Computed values

Q: What does DFT-r2SCAN give for Au5PtLa6 (Immm, no. 71)?
A: The Au 5d electron count per atom (filled states) is 9.6 and the occupied Au 5d band center relative to the Fermi level is -4.85 eV.